Simulation summary

crystal; symmetry; case; method; result
BaCu2HfS4; I222, No. 23; -; r²SCAN; "frequency of the lowest Γ-point optical mode (negative values denote imaginary frequencies) 28.87 1/cm; average high-frequency dielectric constant 5.890; directionally averaged long-wavelength refractive index 2.427"
BaSrAl4S4Se4; C222, No. 21; at 6 GPa; r²SCAN; "frequency of the lowest Γ-point optical mode (negative values denote imaginary frequencies) 24.90 1/cm; average high-frequency dielectric constant 4.904; directionally averaged long-wavelength refractive index 2.214"
V3Cu; Cmmm; at 20 GPa; r²SCAN; frequency of the lowest Γ-point optical mode (negative values denote imaginary frequencies) 111.5 1/cm
Mo3Co2Ni; P-6m2, No. 187; -; r²SCAN; frequency of the lowest Γ-point optical mode (negative values denote imaginary frequencies) 65.75 1/cm